Computed values

hybrid DFT (HSE06) run on 4H-silicon carbide (#186), carbon-site fluorine adjacent to silicon-site vanadium, 4H polytype, charge -1, spin 3/2, on the hexagonal site of Si and the quasi-cubic site of C, about Cs symmetry, nucleus: C with 3 Si at 1.84 to 1.85 Å and 1 V at 2.13 Å, 2.13 Å from the atom with the most spin, mean of 2 alike finished: smallest-magnitude principal component of the carbon-13 HFC tensor = -8.87 MHz, middle principal component of the carbon-13 HFC tensor (ordered by magnitude) = -9.43 MHz, largest-magnitude principal value of the ¹³C hyperfine tensor = -10.1 MHz, core contribution to A_iso(¹³C) = 1.29 MHz
hybrid DFT (HSE06) run on diamond (carbon), nitrogen-vacancy pair (N_C–V_C), charge 0, spin 1/2, about Cs symmetry, nucleus: C with 3 C at 1.49 to 1.51 Å, with the most spin, mean of 2 alike (remark: may be spin-contaminated) finished: smallest-magnitude principal component of the carbon-13 HFC tensor = 152 MHz, middle principal component of the carbon-13 HFC tensor (ordered by magnitude) = 153 MHz, largest-magnitude principal value of the ¹³C hyperfine tensor = 353 MHz, core contribution to A_iso(¹³C) = -76.6 MHz